Simulation summary

When PbZn3Se2STe in Cm is calculated with PET-MAD-S 1.6 (machine-learned potential), the lowest q = 0 optical phonon frequency ν_opt (minus sign if imaginary) is 55.16 1/cm.

We ran DFT (PBEsol) on zinc-blende ZnSe in F-43m (-1% biaxial strain in the (110) plane) and found that its lowest q = 0 optical phonon frequency ν_opt (minus sign if imaginary) is 212.5 1/cm, its isotropic average of the lattice thermal conductivity tensor at 300 K is 20.30 W/(m K) and its mean κ_lat of the monoisotopic crystal at T = 300 K is 21.40 W/(m K). In experiments on unstrained ZnSe (F-43m), the thermal conductivity is 0.19 W/(cm K) (298 K).

We ran N12 on RuPtGaAl in F-43m, #216 (remark: without LO-TO splitting) and found that its maximum zone-center phonon frequency (no LO-TO splitting) is 274 1/cm.

We ran vdW-DF-cx on MgScAlO₄ in R3m, #160 and found that its average volume per atom is 10.9 Å³/atom.